Computed values

At the HSE06 level, Y2MoO6 [I-42m] shows a density of 4.823 g/cm^3, a mean nearest-neighbour distance of 1.983 Å, a unit-cell parameter a of 4.075 Å, a length of lattice vector c of 15.33 Å and a mean bond length between the Y site and its 6 nearest neighbours of 2.283 Å.